First-principles data

Calculations on [Zr(C4H3O6)(OH)2(H2O)2]⁻(aq) (distorted pentagonal bipyramidal, singlet, ligand bound by 1 alcohol O, 1 alcohol OH and 1 carboxyl O, protonated at coordinated alcohol O; ligand, in any protonation state: L-tartrate) with ωB97M-V/SMD//B3LYP-D4 with no outer waters yield a HOMO energy of -9.410 eV, a LUMO energy (may be a diffuse state) of 0.709 eV, a continuum solvation energy of -367.5 kJ/mol and a dipole moment (about the center of mass) of 15.92 D. Calculations on [Ge(C3H2O4)2(OH)(H2O)]⁻(aq) (octahedral, singlet, ligand bound by 4 carboxyl O; ligand, in any protonation state: malonate) with ωB97M-V/SMD//B3LYP-D4 with no outer waters yield a HOMO energy of -10.238 eV, a LUMO energy (may be a diffuse state) of 0.705 eV, a continuum solvation energy of -285.0 kJ/mol and a dipole moment (about the center of mass) of 7.55 D. With ωB97M-V/SMD//B3LYP-D4 with no outer waters, we obtain for aqueous [Ti(C4H5O6)(OH)2(H2O)2]⁺ (distorted octahedral, singlet, ligand bound by 1 alcohol O and 1 alcohol OH, protonated at carboxyl O ×2 and coordinated alcohol O; ligand, in any protonation state: L-tartrate) a HOMO energy of -10.646 eV, a LUMO energy (may be a diffuse state) of 0.179 eV, a continuum solvation energy of -361.2 kJ/mol and a dipole moment (about the center of mass) of 12.24 D.